First-principles data

When a hydrogen–strontium defect pair (Hᵢ–Sr_Hf) in monoclinic HfO₂ (charge 0, spin 1/2, about C1 symmetry, nucleus: O with 1 O at 2.08 Å and 4 Hf at 2.18 to 2.44 Å, 2.08 Å from the atom with the most spin) is calculated with HSE (remark: this charge is never the stable one), the oxygen-17 hyperfine interaction tensor eigenvalue closest to zero is -14.1 MHz, the ¹⁷O HFC principal value A_ii (second largest in magnitude) is -15.1 MHz, the principal component of A(¹⁷O) with the largest absolute value is -216 MHz and the core contribution to the ¹⁷O Fermi contact term is 57.2 MHz.